Computed values

formula	symmetry	system	method	remark	result
Cd5SSe3Te	Imm2	-	PET-OMat-S (machine-learned potential)	-	volume 30.3 Å³ per atom
ZrGeSi4N8	Pm	-3.6% biaxial strain in the (001) plane, other dimensions held	GFN1-xTB (tight binding)	-	theoretical smallest direct gap 1.855 eV
MgSO4	Cmcm	-0.75% uniaxial strain along [010]	GGA-PBEsol	-	electron effective mass 0.50 electron masses
MoAs	P63/mmc	-	AM05	-	density of states within about 0.4 eV of the Fermi level 0.518 states/eV per atom
Pd5TlSe	P4/mmm	-	r²SCAN	-	lowest optical phonon at the zone centre (negative if imaginary) 80.58 cm⁻¹
Li3Bi	P63/mmc	-1.6% uniaxial strain along [0001]	GLLB-SC	-	electron effective mass 0.30 electron masses
Ga2Al4AsPSb4	P3m1	-2.4% biaxial strain in the (0001) plane	GGA-PBE	doubtful: the gap is so narrow that the bands may be crossed or inverted	theoretical band gap 0.13 eV
Pt5RuGe2Si	Pm	-2% biaxial strain in the (100) plane	GGA-PBE	-	lattice constant a 6.561 Å; lattice constant b 3.680 Å; lattice constant c 6.338 Å; density 15.08 g/cm³; mean distance to the nearest neighbour 2.431 Å; shortest distance from Si to its first shell of neighbours 2.344 Å
Cd3SSeTe	Cc	-	Stillinger-Weber (force field)	-	volume 28.6 Å³ per atom
Cd4SbB3O10	Cm	-	LDA	-	hole mass (harmonic mean over directions) 2.401 m_e
Ru2Si	P-62m	at 5 GPa	r²SCAN	-	density of states within about 0.2 eV of the Fermi level 0.646 states/eV per atom
Ga2AlNAs2	I-4m2	-	GGA-PBE	-	volume 19.1 Å³ per atom
NaLiSe2	P-6m2	-	PBE+D3(BJ)	doubtful: it includes the strain energy of another functional's geometry	energy relative to the P3m1 order with 50% unlike pairs 0.411 meV/atom
ErAgSn	F-43m	-	SevenNet-0 (machine-learned potential)	-	longitudinal speed of sound in a polycrystal 3.361 km/s; transverse speed of sound in a polycrystal 1.459 km/s; elastic Debye temperature 167.1 K
BaAl2HfO6	P4/mmm	-	GGA-PBEsol	-	theoretical smallest direct gap 2.462 eV
ZrPtS4	C2/m	+1.5% biaxial strain in the (100) plane	r2SCAN+rVV10	-	theoretical band gap 0.48 eV